{"compound": "SnGe2SiTe4S4", "space_group": "P2", "method": "AM05", "remark": "doubtful: it includes the strain energy of another functional's geometry", "mixing enthalpy with respect to P4̄ SnGe₂SiTe₈ and P4̄ SnGe₂SiS₈ [meV per atom]": 15.13}